Computed values

## AgHg₂BSe₃S (Pmn2₁, No. 31)
PET-MAD-S 1.6 (machine-learned potential) results
volume: 23.3 Å³/atom